DFT results

Within r²SCAN+rVV10, the etch step (*Si)2SiCl2 + Cl2(g) → (*Si)SiCl3 + *SiCl (Cl2 breaking the Si-Si back bond; once the site has reacted with 1 Cl2) on Si(100)-(2×1) slab fully Cl-capped at the dimers, one Cl per dimer atom (cell area 1.18 nm²) (remark: includes the strain of a crowded layer) is found to have a Si-Cl distance at the transition state (a bond that the reaction forms, shorter of two) of 3.01 Å, a Si-Cl distance at the transition state (a bond that the reaction forms, longer of two) of 4.51 Å, a Cl–Cl distance at the saddle point, bond broken by the reaction of 2.05 Å, a Si–Si distance at the saddle point, bond broken by the reaction of 2.56 Å and a lower bound on the imaginary-mode wavenumber of the transition state of 55 cm-1.